Computed values

Q: What does r²SCAN+rVV10 give for a (101)-oriented surface of LiAl2Te3I (space group Cm) (remark: may be polar)?
A: The surface energy is 0.4 J/m².

Q: What does r²SCAN+rVV10 give for K6Si2O7 (space group P2_1/c)?
A: The shear modulus is 24 GPa and the Young's modulus is 62 GPa.

Q: What does r²SCAN give for Hf5Ge3 (space group P63/mcm)?
A: The mean energy of a set of vacancies is 1.96 eV.

Task: estimate the r²SCAN+rVV10 result for Ag4TeS5 (space group P-1).
Answer: bulk modulus 29 GPa

Q: What does GGA-PBEsol give for Ni2HfSb (space group P63/mmc)?
A: The volume is 15 Å³ per atom.

Q: What does rev-vdW-DF2 give for Bi4Te5S (space group R-3m)?
A: The net moment is 0.0 μB per atom.

Task: estimate the r²SCAN+rVV10 result for Ag13Zn2 (space group C2/m).
Answer: mean surface energy of the equilibrium shape 1.242 J/m², share of the equilibrium shape on its main form of face 30 %, flatness of the equilibrium shape 1.01, elongation of the equilibrium shape 1, sphericity of the equilibrium shape 0.94 and formation energy of a 5 nm particle 0.158 eV per atom

Task: estimate the G0W0 with spin-orbit coupling result for YSb3S6 (space group P21/m).
Answer: calculated band gap 1.6 eV

Task: estimate the r²SCAN+rVV10 result for a (001)-oriented surface of MgBeSn2As4 (space group I-42m) (remark: may be polar).
Answer: surface energy 1.0 J/m²

Task: estimate the r²SCAN result for HfTi2NbO (space group P4/mmm) (no spin).
Answer: volume 15 Å³ per atom

Q: What does r²SCAN give for Hf3Al3N (space group Fd-3m)?
A: The energy of the cheapest swap of two unlike atoms is 2.85 eV.

Task: estimate the r²SCAN result for TlPaO3 (space group Pm-3m).
Answer: calculated least direct gap 3.31 eV

Task: estimate the HSE result for silver hollandite (AgMn4O8).
Answer: density 5.51 g/cm³ and energy above competing phases 24 meV/atom

Task: estimate the r²SCAN result for the (332) surface of Zr4MnCu (space group I422).
Answer: work function 3.8 eV

Q: What does r²SCAN give for ScMoN (space group P4/nmm)?
A: The net moment is 0.0 μB per atom.

Q: What does r²SCAN give for Sn4GeTe4Se (space group R3m)?
A: The volume is 31 Å³ per atom.